Formula; Space group; Theory; Result
tetragonal Y3Fe4GaO12; I-42d, #122; r²SCAN+U; net magnetic moment μ 0.00 μB per atom
orthorhombic YSnBi; Cmcm, #63; r²SCAN+rVV10; calculated band gap with SOC 0.00 eV
monoclinic Cs2Cu3TiF12; P21/c, #14; r²SCAN shifted to the HSE06 gap; "refractive index in the long-wavelength limit 1.52; electronic part of the relative permittivity (εel) 2.30; n at 589 nm 1.53; Δn (long-wavelength limit) 0.052; Δn(589 nm) 0.057; Abbe number Vd 56"
rhombohedral Ca2Y2Pt3; R-3m, #166; r2SCAN; calculated band gap with SOC 0.00 eV